[DFT (LDA)] SiGe (space group Pmm2), (010) surface, 13.9 Å film, hydrogen-capped: ionization energy = 4.24 eV
[HSE06@PBE] orthorhombic GeSiO4 (100) surface (space group #65), 6.1 Å thick film: ionization energy = 9.60 eV